{"compound": "third intermediate in breaking the Si-O bond of the SiO2 model cluster SiF3-OSi(OH)3 with H3PO4 in water", "system": "2 further explicit waters, etchant at 1 mol/L, associative path; at this point: adduct", "method": "B3LYP-D4/C-PCM", "silicon–oxygen separation along the bond to the leaving group [Å]": 1.925}
{"compound": "one Mg atom adsorbed on O-covered TiN(111) (1 ML O at the positions of the next N plane)", "method": "transition-state theory on r2SCAN+rVV10", "remark": "this method missed its lab check on barriers; an idealized termination", "jump rate per path along the easiest diffusion direction at 25 °C [s⁻¹]": 47, "jump rate per path along the easiest diffusion direction at 100 °C [s⁻¹]": 9300, "jump rate per path along the easiest diffusion direction at 250 °C [s⁻¹]": 3.9e+06, "jump rate per path along the easiest diffusion direction at 400 °C [s⁻¹]": 1.1e+08}
{"compound": "α-cristobalite SiO2(101) surface with 4.9 single silanol groups per nm²", "system": "band of the antisymmetric Si-C stretch of CH3 bonded to Si (mixed with the skeletal bend at Si bonded to two C, Cl and O; rock of CH3 bonded to Si; one mode per cell) at the reacting site after the step O-H* + SiMe3Cl → O-SiMe2Cl* + CH4, in-plane cell area of 1.6 nm²", "method": "PBEsol", "remark": "not checked against measurements; the product may have lower forms; rough, from few k-points", "total in-plane IR intensity per cell (both components added) [km/mol]": 69}
{"compound": "a Si dangling bond (backed by two O and one Si) with added O near the interface of SiO2 on Si(001) (model 2)", "system": "0.9 Å into the amorphous SiO2 from interface 1", "method": "HSE06", "remark": "one site in one model; the passivant also bonds to other atoms", "net magnetic moment (spin only) in charge state +1 [μB]": 0.00, "closest-neighbor bond length of the O atom, to Si, charge state +1 [Å]": 1.686, "IAO charge on the oxygen atom (q = +1) [e]": -0.86}
{"compound": "zinc-blende SiGe", "space_group": "F-43m", "system": "Pd on Si's site, an ordered alloy, charge +1, spin 1/2, about C3v symmetry, nucleus: Si with 4 Ge at 2.40 Å, 5.99 Å from the atom with the most spin, mean of 3 alike", "method": "DD-PBE0 on HSE06 geometries", "remark": "sensitive to the k-mesh; the isotropic part lacks core polarization", "isotropic hyperfine interaction with the ²⁹Si nucleus [MHz]": -7.65, "axial component b of the ²⁹Si hyperfine tensor (A∥ = a + 2b) [MHz]": -1.91}
{"compound": "clean (110) surface of InP", "system": "etch step *InF + HF(g) → *InF-F + H (on 1 P), where F is shared with In (HF splitting its H-F bond; once the site has reacted with 1 HF), surface area of 1.47 nm² per cell", "method": "r2SCAN+rVV10", "zero-point vibrational energy correction to the barrier from the adsorbed state [eV]": -0.12, "ZPE(TS) − ZPE(separated reactants) [eV]": -0.08, "ZPVE correction to the adsorption energy before reaction [eV]": 0.03, "zero-point contribution to the reaction energy, referenced to the separated reactants and taken to the product [eV]": 0.00}
{"compound": "gaseous In(CH3O)", "method": "ωB97X-D3(BJ)", "molecular dipole moment [D]": 1.56}
{"compound": "SiH2Cl2* → SiHCl2* + H* on Mo3Si(110), Si-terminated, 3.7 N(CH3)2 nm⁻² precoverage", "system": "in-plane cell area 1.35 nm²", "method": "harmonic transition-state theory on rev-vdW-DF2", "remark": "this method missed its lab check on clean surfaces' barriers; the layer rearranges into a higher form than its reference, and a lower one may exist; the search may have missed a lower arrangement of the layer", "base-10 logarithm of the forward reaction rate constant in s⁻¹ at 200 °C": 10.6, "base-10 logarithm of the forward reaction rate constant in s⁻¹ at 300 °C": 11.1, "base-10 logarithm of the forward reaction rate constant in s⁻¹ at 400 °C": 11.4, "log10 of the reverse rate constant in s⁻¹ at 300 °C, per site at unit coverages": 12.1, "log10 γ (reaction probability per gas-phase collision with the surface, no blocking by the layer, 300 °C)": 0.0}
{"compound": "clean Mo(110) surface", "system": "O atom (bonded to H and C, and to Mo of the surface) of intact adsorbed 2,2,6,6-tetramethyl-3,5-heptanedione (enol), at a coverage of 0.65/nm²", "method": "r2SCAN on r2SCAN+rVV10 geometries", "Q_Bader of O (ground state) [e]": -1.22, "Bader charge of O with the core hole (hole charge included) [e]": -0.82, "adsorbate's uptake of Bader electrons in response to core ionisation (overstates the charge transfer)": 0.64}
{"compound": "CuAl2", "space_group": "No. 140", "system": "freestanding 1.12-nm-thick (101)-oriented thin film, atomic layers: 18, termination: Al on Cu (both surfaces), as-cut outer layer spacing: 0.34 Å, adsorbate: O (ordered, top surface), coverage: 4.3 atoms/nm²", "method": "PBEsol on rescaled r2SCAN geometries", "remark": "this method missed its lab check on elements' work functions", "electron work function W, mean of the top and bottom sides [eV]": 4.72}
{"compound": "SiCl2* → SiCl* + Cl* on O-precovered, Si-terminated CoSi2(111) (10.8 O/nm²)", "system": "in-plane cell area 1.12 nm²", "method": "RPBE//rev-vdW-DF2", "remark": "the surface itself rearranges; the layer rearranges into a lower form than its reference; an adsorbed state may be short-lived; the layer has a lower arrangement that the search missed; may include a further rebuilding of the surface; only an estimate, as no saddle converged", "activation energy of the reverse reaction from the separately adsorbed products [eV]": 1.29}
{"compound": "beta-Si3N4", "system": "antisite silicon on the nitrogen sublattice next to the hydrogen interstitial, N site with Si coordination number 3 and average bond distance 1.74 Å, supercell moment 1 μB for charge -1, 0 μB for charge -2, metastable atomic arrangement for charge -2", "method": "r2SCAN", "remark": "one charge is never the lowest (negative U); the pair isn't bound at some charges", "mass-weighted lattice relaxation ΔQ between the -1 and -2 charge states [amu^½ Å]": 2.71, "largest single-atom relaxation between charge states -1 and -2 [Å]": 0.38}